Simulation summary

- monoclinic ZrO2 (P21/c), technetium atom occupying a zirconium lattice site, total spin moment of 3 μB in the 0 charge state and 2 μB in the -1 charge state: hybrid DFT (HSE06) (remark: the host also self-traps holes; such energies were too low in their lab check) vertical emission energy if radiative (hole capture at charge -1) 3.06 eV, vertical photoionization energy (hole release from charge 0) 4.72 eV
- 4H-SiC, vacancy–magnesium defect pair (V(Si)–Mg(Si)), on a hexagonal Si lattice site and a quasi-cubic Si lattice site, respectively, total spin moment 2 μB in the -2 charge state and 3 μB in the -3 charge state: DD-r²SCAN (remark: the same atoms are lower as another defect; the spin is unsure; may be a broken-symmetry spin state; the pair isn't bound at some charges; such values missed their lab check) vertical emission energy if radiative (electron capture at charge -2) 0.92 eV, vertical photoionization energy (electron release from charge -3) 1.43 eV, vertical emission energy if radiative (hole capture at charge -3) 2.08 eV, vertical photoionization energy (hole release from charge -2) 2.58 eV
- monoclinic HfO2 (P21/c), W on Hf's site next to a vacancy of Hf, net spin 2 μB at charge +2 and 1 μB at charge +1: hybrid DFT (HSE06) (remark: the same atoms are lower as another defect; the pair isn't bound at some charges; such energies were too low in their lab check) vertical emission energy if radiative (electron capture at charge +2) 3.16 eV
- Si, tellurium–platinum defect pair (Te(Si)–Pt(Si)), total spin moment of 1 μB in the +1 charge state and 0 μB in the 0 charge state: DD-r²SCAN (remark: the spin is unsure; such values missed their lab check) vertical emission energy if radiative (electron capture at charge +1) 0.37 eV, vertical photoionization energy (electron release from charge 0) 0.70 eV, vertical emission energy if radiative (hole capture at charge 0) 0.45 eV, vertical photoionization energy (hole release from charge +1) 0.78 eV
- cassiterite (SnO2), mercury atom occupying a tin lattice site, total spin moment of 1 μB in the -1 charge state and 0 μB in the -2 charge state: HISS (remark: such values missed their lab check) vertical emission energy if radiative (electron capture at charge -1) 0.45 eV, vertical photoionization energy (electron release from charge -2) 2.32 eV, vertical emission energy if radiative (hole capture at charge -2) 1.73 eV, vertical photoionization energy (hole release from charge -1) 3.60 eV
- β-Ga2O3 (C2/m), vacancy–fluorine defect pair (V(Ga)–F(O)), mean bond lengths 1.84 Å to the 4 O neighbours of the Ga site and 1.91 Å to the 3 Ga neighbours of the O site, net magnetization 1 μB at charge -1 and 0 μB at charge -2, metastable configuration of charge -2: DFT (r2SCAN) (remark: such energies were too low in their lab check) vertical emission energy if radiative (electron capture at charge -1) 0.49 eV, vertical photoionization energy (electron release from charge -2) 2.51 eV